Calculated properties

We ran r2SCAN on HSE06 geometries on Te substituting for O in m-ZrO2 (charge -1, spin 1/2, on the O site with 3 Zr at a mean 2.09 Å, about C1 symmetry, nucleus: Zr with 7 O at 2.06 to 2.26 Å, 3.22 Å from the atom with the most spin) (remark: hardly checked against measurements for such a metal; the orbital term is left out, and may be large; the isotropic part lacks core polarization; in a test radical the isotropic part was over 25% off the all-electron value) and found that its Zr-91 spin-dipolar hyperfine constant A_dip (A∥ = A_iso + 2A_dip) is -1.05 MHz.